Calculated properties

Crystal	System	Method	Remark	s contribution to the local spin moment in the PAW sphere [electrons]	Atomic p spin population (PAW sphere) [electrons]	d-orbital spin population in the atom's PAW sphere [electrons]
low-density amorphous InGaZnO₄ (4.75 g/cm³)	In atom (neighbours O at 1.98, 2.03, 2.09 and 2.12 Å; nearest metal In at 3.22 Å; 5.45 Å from the defect) at an O vacancy (charge +1; the missing O was bonded to 2 In and 1 Zn; nearest metals In at 2.1 Å, Zn at 2.4 Å, Zn at 2.8 Å, Zn at 3.7 Å and Ga at 4.0 Å)	LAK on r²SCAN geometries	a learned potential made the glass; this form is never the stable one in HSE06	0.000	0.001	0.001
amorphous InGaZnO_x (In/Ga/Zn molar ratio 1/3/6)	In atom (neighbours O at 2.05, 2.09, 2.10, 2.18 and 2.24 Å; nearest metal Zn at 2.98 Å; 3.6 Å from the defect) at an O vacancy holding one H (charge 0; as H on metal; the missing O was bonded to 3 In and 1 Zn; nearest metals Zn at 2.3 Å, In at 2.3 Å, In at 2.3 Å, In at 2.6 Å and In at 3.0 Å)	HSE06 on r²SCAN geometries	a learned potential made the glass; it may ionize in a larger cell; this form is never the stable one in HSE06	0.003	0.001	0.000
amorphous Ga-Zn mixed oxide with a molar Ga-to-Zn ratio of 5:1	Ga atom (neighbours O at 1.87, 1.88 and 1.91 Å; nearest metal Zn at 2.96 Å; 1.92 Å from the defect) with the most spin in its sphere at an O vacancy holding one H (charge 0; as H on metal; the missing O was bonded to 2 Ga and 2 Zn; nearest metals Zn at 1.8 Å, Ga at 1.9 Å, Ga at 2.0 Å, Zn at 2.2 Å and Ga at 3.3 Å)	LAK on r²SCAN geometries	a learned potential made the glass; it may ionize in a larger cell; this form is never the stable one in HSE06	0.202	0.122	0.001